First-principles data

According to r2SCAN meta-GGA, the Hf–P complex (HfSi–PSi) in β-silicon nitride (charge -3) (remark: such values missed their lab check) has a Si 2p XPS binding energy shift from the pristine host (initial-state approximation, one atom 3.7 Å away from the defect center) of -1.17 eV, a Si 2p XPS binding energy shift from the pristine host (initial-state approximation, one atom 3.9 Å away from the defect center) of -1.00 eV, a N 1s XPS binding energy shift from the pristine host (initial-state approximation, one atom 4.0 Å away from the defect center) of -2.22 eV and a Si 2p XPS binding energy shift from the pristine host (initial-state approximation, one atom 4.7 Å away from the defect center) of -2.07 eV.
At the r2SCAN meta-GGA level, Sn on Si's site next to interstitial Na in α-quartz SiO2 [P3221] (charge +1) (remark: such values missed their lab check) shows a Si 2p binding energy shift from the defect-free crystal in the initial-state approximation, for one atom 4.0 Å from the defect centre (lower value of 2 site types at this distance) of 0.53 eV and a Si 2p BE(defective) − BE(pristine), initial state only, single atom, higher-valued of 2 kinds of site at 4.0 Å from the defect centre of 0.88 eV.
At the r2SCAN meta-GGA level, interstitial C next to interstitial F in 4H-SiC [P63mc] (4H polytype, charge -3) (remark: such values missed their lab check; the frozen core may make Si's shifts 10 to 20% too large) shows a Si 2p XPS binding energy shift from the pristine host (initial-state approximation, one atom 1.4 Å away from the defect center) of -2.12 eV, a Si 2p XPS binding energy shift from the pristine host (initial-state approximation, one atom 2.1 Å away from the defect center) of -1.23 eV, a Si 2p XPS binding energy shift from the pristine host (initial-state approximation, one atom 2.6 Å away from the defect center) of -1.33 eV, a Si 2p XPS binding energy shift from the pristine host (initial-state approximation, one atom 2.7 Å away from the defect center) of -1.35 eV, a Si 2p XPS binding energy shift from the pristine host (initial-state approximation, one atom 2.8 Å away from the defect center) of -0.71 eV and a Si 2p XPS binding energy shift from the pristine host (initial-state approximation, one atom 2.9 Å away from the defect center) of -0.72 eV.
At the r2SCAN meta-GGA level, the Au–Ga complex (AuSi–GaSi) in diamond cubic silicon (charge -2) (remark: such values missed their lab check; one k-point can split like atoms by about 0.3 eV; the frozen core may make Si's shifts 10 to 20% too large) shows an initial-state Si 2p BE shift vs. the perfect crystal (avg. of 3 atoms, 2.9 Å from defect center) of -1.08 eV, an initial-state Si 2p BE shift vs. the perfect crystal (avg. of 2 atoms, 3.0 Å from defect center) of -0.76 eV, a Si 2p XPS binding energy shift from the pristine host (initial-state approximation, one atom 3.1 Å away from the defect center) of -0.81 eV, an initial-state Si 2p BE shift vs. the perfect crystal (avg. of 2 atoms, 4.0 Å from defect center) of -0.70 eV, an initial-state Si 2p BE shift vs. the perfect crystal (avg. of 2 atoms, 4.1 Å from defect center) of -0.55 eV and an initial-state Si 2p BE shift vs. the perfect crystal (avg. of 3 atoms, 4.7 Å from defect center) of -0.51 eV.
At the r2SCAN meta-GGA level, the C–vacancy complex (CN–VN) in disilicon dinitride oxide (Si2N2O) [Cmc21] (charge +2) (remark: such values missed their lab check; the frozen core may make Si's shifts 10 to 20% too large) shows a Si 2p XPS binding energy shift from the pristine host (initial-state approximation, one atom 1.4 Å away from the defect center) of 0.98 eV, a Si 2p binding energy shift from the defect-free crystal in the initial-state approximation, for one atom 2.4 Å from the defect centre (lower value of 2 site types at this distance) of 0.64 eV, a Si 2p BE(defective) − BE(pristine), initial state only, single atom, higher-valued of 2 kinds of site at 2.4 Å from the defect centre of 2.38 eV, a Si 2p XPS binding energy shift from the pristine host (initial-state approximation, one atom 2.8 Å away from the defect center) of 0.51 eV and a Si 2p XPS binding energy shift from the pristine host (initial-state approximation, one atom 3.9 Å away from the defect center) of 2.19 eV.